DFT results

* amorphous Si55H37N8 at 1.890 g/cm³: r²SCAN+rVV10 (remark: a learned potential made the glass; this method failed its lab check; its conductivities tend to be low) κ_AF(600 K) 0.518 W m⁻¹ K⁻¹
* amorphous La49Ti23Zr16Hf12 oxide: r²SCAN+rVV10 (remark: a learned potential made the glass; this method failed its lab check; its conductivities tend to be low) κ_AF(600 K) 0.921 W m⁻¹ K⁻¹